{"compound": "trigonal Mo3 S7 Ta1 Te1", "space_group": "P3m1", "system": "neutral Mo vacancy (site 1 of 3), 36-atom cell, from the pure elements", "method": "r2SCAN+rVV10", "defect formation enthalpy ΔH_f [eV]": 4.11}
{"compound": "YPd3Au4", "space_group": "C2/m", "system": "neutral Y interstitial, 32-atom cell, from the pure elements", "method": "GGA-PBEsol", "remark": "doubtful: a label or description may not fit the structure that was computed", "defect formation enthalpy ΔH_f [eV]": -0.66}
{"compound": "tetragonal C1 Ge4 Si1", "space_group": "I-4m2", "system": "neutral antisite Si on the Ge sublattice (next to 2 Ge and 2 Si), 30-atom cell, from the pure elements", "method": "GGA-PBEsol", "defect formation enthalpy ΔH_f [eV]": -0.08}
{"compound": "monoclinic Al3 As1 N1 Sb1", "space_group": "Cm", "system": "neutral Al vacancy (site 1 of 6), 36-atom cell, from the pure elements", "method": "SevenNet-l3i5 (machine-learned potential)", "defect formation enthalpy ΔH_f [eV]": 0.99}
{"compound": "orthorhombic F7 Fr1 Y2", "space_group": "Cmmm", "system": "neutral F vacancy (site 1 of 3), 30-atom cell, from the pure elements", "method": "HSE", "defect formation enthalpy ΔH_f [eV]": 6.73}
{"compound": "monoclinic Bi3 P1 S3", "space_group": "P21/m", "system": "neutral Bi vacancy (next to 3 P and 3 S), 28-atom cell, from the pure elements", "method": "optB88-vdW", "remark": "doubtful: it includes the strain energy of another functional's geometry", "defect formation enthalpy ΔH_f [eV]": 3.12}
{"compound": "Mg14NbGa", "space_group": "P-6m2", "system": "neutral O interstitial, 32-atom cell, from the pure elements", "method": "GGA-PBEsol", "defect formation enthalpy ΔH_f [eV]": -4.46}
{"compound": "trigonal ordered Ge1.5Si3.5C", "space_group": "P3m1", "system": "neutral Ge vacancy (next to 4 Si), 48-atom cell, from the pure elements", "method": "r²SCAN", "defect formation enthalpy ΔH_f [eV]": 1.84}
{"compound": "trigonal Al2 C4 W3 Zr3", "space_group": "P-3m1", "system": "neutral antisite Al on the C sublattice (site 1 of 2), 48-atom cell, from the pure elements", "method": "HSE", "remark": "doubtful: it includes the strain energy of another functional's geometry", "defect formation enthalpy ΔH_f [eV]": 5.17}
{"compound": "rhombohedral Al2 Ga2 N1 P3", "space_group": "R3m", "system": "neutral P vacancy (next to 1 Al and 3 Ga), 32-atom cell, from the pure elements", "method": "PET-OMat-S (machine-learned potential)", "defect formation enthalpy ΔH_f [eV]": 2.75}
{"compound": "hexagonal Al1 C1 Ti1 W1", "space_group": "P-6m2", "system": "neutral antisite W on the Ti sublattice, 32-atom cell, from the pure elements", "method": "r²SCAN", "defect formation enthalpy ΔH_f [eV]": 1.55}
{"compound": "rhombohedral CrS2 (chromium disulfide)", "space_group": "R3m", "system": "neutral O interstitial defect, 48-atom cell, S-rich", "method": "TM", "remark": "doubtful: it includes the strain energy of another functional's geometry", "defect formation enthalpy ΔH_f [eV]": -0.63}
{"compound": "Sr3MgP", "space_group": "Pm-3m", "system": "neutral Mg vacancy, 40-atom cell, from the pure elements", "method": "PET-OMat-S (machine-learned potential)", "defect formation enthalpy ΔH_f [eV]": 0.13}
{"compound": "orthorhombic Cs1 Cu1 Se4", "space_group": "P212121", "system": "neutral Se vacancy (next to 1 Cu and 1 Se), 48-atom cell, from the pure elements", "method": "HSE", "remark": "doubtful: it includes the strain energy of another functional's geometry", "defect formation enthalpy ΔH_f [eV]": 0.72}
{"compound": "HfZrCSb", "space_group": "P-3m1", "system": "neutral C interstitial, 32-atom cell, from the pure elements", "method": "GGA-PBEsol", "defect formation enthalpy ΔH_f [eV]": 2.21}
{"compound": "hexagonal Al6 Ca1 Pd4", "space_group": "P-6m2", "system": "neutral Pd vacancy (9-fold site), 33-atom cell, from the pure elements", "method": "SevenNet-0 (machine-learned potential)", "defect formation enthalpy ΔH_f [eV]": 2.19}
{"compound": "cubic ordered Mg0.75Cd0.25Se", "space_group": "P-43m", "system": "neutral Cd vacancy, 32-atom cell, from the pure elements", "method": "SevenNet-l3i5 (machine-learned potential)", "defect formation enthalpy ΔH_f [eV]": 3.23}
{"compound": "orthorhombic ordered ZnSe0.5Te0.5", "space_group": "Pmm2", "system": "neutral Se vacancy (site 2 of 2), 24-atom cell, from the pure elements", "method": "LAK", "remark": "doubtful: it includes the strain energy of another functional's geometry", "defect formation enthalpy ΔH_f [eV]": 3.55}
{"compound": "VWCr2", "space_group": "Fm-3m", "system": "neutral Cr vacancy, 32-atom cell, from the pure elements", "method": "revTPSS", "remark": "doubtful: it includes the strain energy of another functional's geometry", "defect formation enthalpy ΔH_f [eV]": 3.45}
{"compound": "tetragonal Hf1 Nb1 O4", "space_group": "P-421m", "system": "neutral Hf vacancy, 24-atom cell, from the pure elements", "method": "MS-B86bl", "remark": "doubtful: it includes the strain energy of another functional's geometry", "defect formation enthalpy ΔH_f [eV]": 2.36}
{"compound": "monoclinic Si4 Y3 Zn2", "space_group": "C2/m", "system": "neutral antisite Zn on the Si sublattice (next to 1 Si and 2 Zn), 27-atom cell, from the pure elements", "method": "HSE", "remark": "doubtful: it includes the strain energy of another functional's geometry", "defect formation enthalpy ΔH_f [eV]": 0.76}
{"compound": "cubic Li3 Nb4 O12 Sr1", "space_group": "Im-3", "system": "neutral Li vacancy, 40-atom cell, from the pure elements", "method": "SevenNet-0 (machine-learned potential)", "defect formation enthalpy ΔH_f [eV]": 1.83}
{"compound": "orthorhombic Al3 As7 In4", "space_group": "Imm2", "system": "neutral In vacancy (site 1 of 2), 28-atom cell, from the pure elements", "method": "GGA-PBEsol", "defect formation enthalpy ΔH_f [eV]": 3.27}
{"compound": "cubic Al1 Fe2 Si1", "space_group": "Pm-3m", "system": "neutral Si vacancy (site 2 of 2), 32-atom cell, from the pure elements", "method": "r²SCAN", "defect formation enthalpy ΔH_f [eV]": 2.82}
{"compound": "CrMn2Co", "space_group": "P4/mmm", "system": "neutral Mn-on-Co antisite, 32-atom cell, from the pure elements", "method": "GGA-PBEsol", "remark": "doubtful", "defect formation enthalpy ΔH_f [eV]": 0.54}
{"compound": "LiAs", "space_group": "P21/c", "system": "neutral As vacancy (site 1 of 2), 32-atom cell, Li-rich", "method": "r²SCAN", "defect formation enthalpy ΔH_f [eV]": 0.17}
{"compound": "orthorhombic As5 Ga2 In4 P1", "space_group": "Pmm2", "system": "neutral As vacancy (site 4 of 5), 24-atom cell, from the pure elements", "method": "r²SCAN", "defect formation enthalpy ΔH_f [eV]": 2.53}
{"compound": "monoclinic ordered In0.6Ga0.4P0.2As0.8", "space_group": "Cm", "system": "neutral antisite Ga on the In sublattice (next to 2 As and 2 P), 30-atom cell, from the pure elements", "method": "LDA", "remark": "doubtful: it includes the strain energy of another functional's geometry", "defect formation enthalpy ΔH_f [eV]": -0.03}
{"compound": "cubic Mg6 Ni1 O8", "space_group": "Fm-3m", "system": "neutral Mg vacancy, 30-atom cell, from the pure elements", "method": "HSE", "remark": "doubtful: it includes the strain energy of another functional's geometry", "defect formation enthalpy ΔH_f [eV]": 9.80}
{"compound": "Si5C7", "space_group": "Pm", "system": "neutral Si vacancy (site 4 of 5), 24-atom cell, Si-rich", "method": "HSE", "remark": "doubtful: it includes the strain energy of another functional's geometry", "defect formation enthalpy ΔH_f [eV]": 3.21}
{"compound": "orthorhombic Al1 Ni1 O4 Sc1", "space_group": "Imma", "system": "neutral Sc vacancy, 28-atom cell, from the pure elements", "method": "r²SCAN", "remark": "not the ground state; doubtful", "defect formation enthalpy ΔH_f [eV]": 12.55}
{"compound": "orthorhombic Ir3 Nb4 Rh1", "space_group": "Pmmm", "system": "neutral Ir vacancy (next to 4 Ir and 8 Nb), 32-atom cell, from the pure elements", "method": "SOGGA", "remark": "doubtful: it includes the strain energy of another functional's geometry", "defect formation enthalpy ΔH_f [eV]": 3.67}